DFT results

r2SCAN+rVV10 gives orthorhombic P(010) covered by GaSe(0001) [P6_3/mmc] an ideal work of separation of 0.29 J/m^2, a shortest film–substrate distance of 3.55 Å and an interface dipole barrier of -0.11 eV. r2SCAN with HSE06 band edges predicts that the Sc5Si3/Si(100) interface, with Ga segregation (remark: this method failed its lab check) has a φBn of 0.24 eV and a φBp of 0.88 eV. r2SCAN+rVV10 gives two-layer CsHg5Cl11 (remark: this method failed a lab check: normal stiffness) a normal traction–separation stiffness of 43.7 GPa/nm. r2SCAN gives a crystalline PtZn gate electrode on a-HfO2, interfacial oxygen 4.5 nm⁻² (remark: a learned potential made the glass; this method failed its lab check) an effective metal work function of 5.316 eV.